{"compound": "FeMnZrHf", "space_group": "F-43m", "method": "DFT (PBEsol)", "lattice parameter a [Å]": 6.239}
{"compound": "Ba5Mg4Ga", "space_group": "P4/mmm", "system": "(110) surface, 8.8 Å film", "method": "SG4", "work function Φ [eV]": 2.49}
{"compound": "Ba8Pt3S", "space_group": "R-3m", "method": "DFT (PBEsol)", "bulk modulus K [GPa]": 16}
{"compound": "Ni5Co4", "space_group": "I4/mmm", "system": "(100) slab, 3.7 Å thick layer", "method": "DFT (PBEsol)", "work function Φ [eV]": 4.60}